Sn3AuSb(1 0 0) surface (P2_1/c), 9.6 Å thin film by WC → DOS near E_F (about ±0.2 eV) 0.490 states/eV per atom
CoNi4Cu3 (P3m1) by hybrid DFT (HSE06) → DOS near E_F (about ±0.2 eV) 0.316 states/eV per atom, spin polarization near E_F -26.13 %, highest spin magnetic moment among all atomic sites 2.157 Bohr magnetons